Calculations on La on Zr's site next to N on O's site in ZrSiO4 [I41/amd] (charge 0, spin 1, about Cs symmetry) with HSE06 (remark: the ground state is unsure) yield a total lanthanum spin population of 0.02 electrons, a total nitrogen spin population of 1.70 electrons, a total oxygen spin population of 0.30 electrons, a total silicon spin population of 0.00 electrons and a total zirconium spin population of -0.02 electrons.
Calculations on the O self-interstitial next to substitutional Y on the La site (O<sub>i</sub>–Y<sub>La</sub>) in A-type La<sub>2</sub>O<sub>3</sub> (charge state -1, total spin 1/2, point group approx. Cs) with PBEsol on HSE06 geometries (remark: this charge is never the stable one) yield a total lanthanum spin population of 0.00 electrons, a total oxygen spin population of 0.99 electrons and a total yttrium spin population of 0.00 electrons.